DFT results

Calculations on a coherent, periodic (110) multilayer of perovskite-phase SrTiO3 and SrHfO3 (repeat unit of 1 then 3 cation layers, unstressed, symmetry P21, pseudocubic cell with b ≥ a) with r²SCAN+rVV10 (remark: this method missed its lab check; the cell is polar, so this may be a frozen ferroelectric's response; omits the quantum motion that keeps real SrTiO3 non-polar) yield a soft-mode frequency along a of 199 cm-1, a soft-mode frequency along b of 207 cm-1, a soft-mode frequency along c of 135 cm-1, a soft-mode share of the ionic permittivity along a of 0.13, a soft-mode share of the ionic permittivity along b of 0.29 and a soft-mode share of the ionic permittivity along c of 0.14.

Calculations on perovskite CaTiO3 with 2 Ca replaced by Na and 2 Ti by Ta in a supercell of 8 formula units (single SQS, zero stress, space group P1, pseudocubic axes with a ≤ b ≤ c) with PBEsol (remark: the same calculation in r2SCAN+rVV10 missed its lab check; the perovskite cell's tilts and polarity may come from its cation order; the cell is polar, so this may be a frozen ferroelectric's response) yield a soft-mode frequency along a of 53 cm-1, a soft-mode frequency along b of 53 cm-1, a soft-mode frequency along c of 239 cm-1, a soft-mode share of the ionic permittivity along a of 0.68, a soft-mode share of the ionic permittivity along b of 0.18 and a soft-mode share of the ionic permittivity along c of 0.13.

With r²SCAN+rVV10, we obtain for perovskite SrTiO3 with 4 Ba for Sr in 8 formula units (one quasi-random cell, (110) film clamped to the lattice of SrRuO3, space group Ama2, pseudocubic axes a ≤ b) (remark: this method missed its lab check; functionals give different space groups; for one orientation of the dopants; the cell is polar, so this may be a frozen ferroelectric's response; r2SCAN+rVV10 missed a lab check of how strain shifts anatase's soft mode; omits the quantum motion that keeps real SrTiO3 non-polar) a soft-mode frequency along a of 158 cm-1, a soft-mode frequency along b of 158 cm-1, a soft-mode frequency along c of 68 cm-1, a soft-mode share of the ionic permittivity along a of 0.23, a soft-mode share of the ionic permittivity along b of 0.23 and a soft-mode share of the ionic permittivity along c of 0.96.

With LDA, we obtain for the Ruddlesden-Popper phase Ba5Ti4O13 (stress-free, space group Fmm2, the ideal Ruddlesden-Popper cell's axes a ≤ b) (remark: the same calculation in r2SCAN+rVV10 missed its lab check; the cell is polar, so this may be a frozen ferroelectric's response) a soft-mode frequency along a of 131 cm-1, a soft-mode frequency along b of 131 cm-1, a soft-mode frequency along c of 105 cm-1, a soft-mode share of the ionic permittivity along a of 0.56, a soft-mode share of the ionic permittivity along b of 0.56 and a soft-mode share of the ionic permittivity along c of 0.14.